Computed values

OsRu3P8 in #12; PET-OMat-S (machine-learned potential); shear modulus (Hill average) 133.8 GPa; Young's modulus (Hill average) 326.1 GPa; highest zone-centre vibration of the computed cell 528.2 cm⁻¹; energy of mixing from RuP2 and OsP2 in the Pnnm structure -1.052 meV/atom; Poisson's ratio (Hill average) 0.218; longitudinal speed of sound in a polycrystal 7.317 km/s